DFT results

Within r2SCAN on r2SCAN+rVV10 geometries, Mg_Al–O_N pair at the 180° (10-10) domain wall in wurtzite AlN (IDB*-type inversion domain wall (zigzag), defect in the 0 charge state at (0.333, 0.667, 0) and (-0.333, 0.333, 0) of the non-polar reference cell, areal defect density 1/185 Å⁻², flat-wall migration) (remark: not checked against measurements) is found to have an overall energy barrier for the domain wall to pass the defect, easier direction of 6.232 eV, a highest overall energy barrier for domain-wall motion past the defect in the harder direction of 6.232 eV and a clean-wall barrier for an equal wall area of 6.017 eV.